First-principles data

r2SCAN+rVV10 gives a surface O atom (bonded to 2 In, and to Hf of the adsorbate; 0.4 Å below the adsorbate-free surface's top heavy atom) beside reacted Hf(NMe2)4 (turned into C8H25HfN4 (with H from the slab, on In and O)) on hydroxylated bixbyite In2O3(111), with 3.4 bridging OH per nm² (coverage 0.56 per nm²) (remark: other products may be lower) a r(O-In) of 2.23 angstrom and an O–Hf bond length to the adsorbate of 2.18 angstrom.